DFT results

When wurtzite ZnTe [P63mc] (-1.6% biaxial strain in the (10-10) plane) is calculated with CHGNet 0.3.0 (machine-learned potential), the E_strained − E_unstrained is 1.949 meV/atom and the mean biaxial stress (tension positive) is -0.642 GPa.
We ran GFN1-xTB (tight binding) on wurtzite GeC [No. 186] (-2.25% equibiaxial strain in (0001), other strain components zero) and found that its E_strained − E_unstrained is 17.11 meV/atom and its mean biaxial stress (tension positive) is -10.28 GPa.
We ran CHGNet 0.3.0 (machine-learned potential) on Pt2CoRu5Al8 [No. 139] (+2% equibiaxial strain in (100), other strain components zero) and found that its E_strained − E_unstrained is 12.96 meV/atom and its mean biaxial stress (tension positive) is 7.232 GPa.
We ran r²SCAN on Pb3SnSeTe2S [No. 25] (+1.6% equibiaxial strain in (001), other strain components zero) and found that its E_strained − E_unstrained is 4.764 meV/atom and its mean biaxial stress (tension positive) is 1.536 GPa.
We ran r²SCAN on Ba3HfTi2O9 [No. 38] (-1.5% (010) biaxial strain) (remark: doubtful) and found that its E_strained − E_unstrained is 7.002 meV/atom.
We ran MACE-MPA-0 (machine-learned potential) on δ-Al3Ni2 (strained +4.5% in shear between [1-100] and [11-20]) and found that its E_strained − E_unstrained is 7.016 meV/atom and its τ is 3.591 GPa.
When Hf2S [P63/mmc] (+2.25% shear strain between [0001] and [11-20]) is calculated with r²SCAN, the E_strained − E_unstrained is 3.251 meV/atom and the τ is 2.376 GPa.
When Ta5NbMo6 [No. 71] (-4.5% equibiaxial strain in (100), other strain components zero) is calculated with MACE-MPA-0 (machine-learned potential), the E_strained − E_unstrained is 146.0 meV/atom and the mean biaxial stress (tension positive) is -34.73 GPa.
We ran SevenNet-l3i5 (machine-learned potential) on Ag2SiO3 [No. 19] (-0.75% (001) biaxial strain) and found that its E_strained − E_unstrained is 0.331 meV/atom and its mean biaxial stress (tension positive) is -0.502 GPa.
We ran MACE-MPA-0 (machine-learned potential) on BaMgAg2Al [No. 119] (under uniaxial strain of -0.5% in the [110] direction) and found that its E_strained − E_unstrained is 0.059 meV/atom and its σ (uniaxial, tension positive) is -0.149 GPa.
We ran PBEsol on β-UCdO4 (under uniaxial strain of +2.4% in the [001] direction) and found that its E_strained − E_unstrained is 6.196 meV/atom and its σ (uniaxial, tension positive) is 5.790 GPa.
When HgCd3Zn4Te8 [No. 160] (strained +3.6% in shear between [0001] and [1-100]) is calculated with Stillinger-Weber (force field), the E_strained − E_unstrained is 2.027 meV/atom and the τ is 0.586 GPa.
When In4PbGe3Te4 [No. 6] (+1.5% (001) biaxial strain) is calculated with rVV10, the E_strained − E_unstrained is 3.217 meV/atom and the mean biaxial stress (tension positive) is 0.965 GPa.
When HfZrI4Cl2 [No. 5] (+2% equibiaxial strain in (001), other strain components zero) is calculated with rev-vdW-DF2, the E_strained − E_unstrained is 1.477 meV/atom and the mean biaxial stress (tension positive) is 0.392 GPa.
We ran PBEsol on Ge2SeTe [No. 8] (+3% equibiaxial strain in (001), other strain components zero) and found that its E_strained − E_unstrained is 12.45 meV/atom and its mean biaxial stress (tension positive) is 2.646 GPa.
When A15 Ti3Ir [Pm-3n] (+0.75% uniaxial strain along [110]) is calculated with PBEsol, the E_strained − E_unstrained is -0.542 meV/atom and the σ (uniaxial, tension positive) is -0.266 GPa.